Calculated properties

We ran r2SCAN on the (0001) surface of Li2Sm2Zn15 [R-3m] and found that its adsorption energy of intact H2 (r²SCAN) is -0.19 eV. We ran r2SCAN on the (01-15) surface of Nd2Ga2Se [R-3m] and found that its adsorption energy of intact H2 (r²SCAN) is -0.17 eV. When the (110) surface of Mn2FeCo [F-43m] is calculated with r2SCAN, the adsorption energy of intact H2 (r²SCAN) is -0.26 eV. When the (001) surface of La2CuSnO6 [P21/m] is calculated with r2SCAN, the adsorption energy of intact H2 (r²SCAN) is -0.19 eV. We ran r2SCAN on the (112) surface of SrCdGa3 [I-4m2] and found that its adsorption energy of intact H2 (r²SCAN) is -0.10 eV. We ran r2SCAN on the LaTa3O9 (10-1) surface [P21/m] and found that its adsorption energy of intact H2 (r²SCAN) is -0.11 eV. We ran r2SCAN on the Cu7Ge (10-10) surface [P-6m2] and found that its adsorption energy of intact H2 (r²SCAN) is -0.07 eV. When the (111) surface of V5GeSi2 [Fmmm] is calculated with r2SCAN, the adsorption energy of intact H2 (r²SCAN) is -0.58 eV.